compound & space group & theory & reflectance at a wavelength of 450 nm [%] & reflectance at a wavelength of 550 nm [%] & reflectance at a wavelength of 633 nm [%] & reflectance at a wavelength of 650 nm [%] \\
\hline
Hf5Sn4 & P63/mcm & r2SCAN & 46 & 49 & 52 & 52 \\
Co2CuNi3 & P4/mmm & r2SCAN & 63 & 66 & 69 & 69 \\